DFT results

Compound & Symmetry & System & Functional & Result \\
\hline
La₂GeTe₄ & No. 123 & - & r²SCAN+rVV10 & mean atomic volume 33 Å^3/atom \\
Li₂MoP₅O₁₅ & No. 11 & - & r²SCAN+U+rVV10 & stabilisation energy of spiral magnetic order with respect to the lowest-energy collinear order 0.0 meV per magnetic atom; angular deviation δθ from collinearity for the nearest twisted spin pair in the magnetic spiral 0.00 deg; spin rotation per unit length along the spiral propagation direction 0 ° per nm \\
NbAs₃O₃ & No. 2 & no spin & r²SCAN+rVV10 & mean atomic volume 17 Å^3/atom \\
ZnGe₂P₂ & No. 1 & - & r²SCAN+rVV10 & heat of formation -0.2 eV atom⁻¹ \\
WGaSi & No. 16 & - & r2SCAN & mean atomic volume 14 Å^3/atom \\
B20 FeGe & P213 & (210) surface & r2SCAN & E_surf 1.2 J m⁻² \\
TiAu₂ & No. 139 & no spin & r2SCAN & heat of formation -0.5 eV atom⁻¹ \\
Zr₂Nb₂Al₃ & No. 191 & - & r2SCAN & crystallographic density Dx 5.87 g/cm^3; cohesive energy per atom 5.48 eV atom⁻¹; electronic density of states at the Fermi level N(EF) 0.447 per eV per atom \\
AgMoPO₄F₂ & No. 2 & - & r²SCAN+rVV10 & net magnetic moment μ 0.0 μ_B/atom \\
CsCuTe₄ & No. 19 & - & r²SCAN+rVV10 & mean atomic volume 35 Å^3/atom \\
Co₂IrO₄ & No. 58 & - & r²SCAN+U & heat of formation -1.1 eV atom⁻¹ \\
K₂Ca₂NClF₂ & No. 166 & - & r2SCAN & computed minimum vertical gap between the valence and conduction bands 2.04 eV \\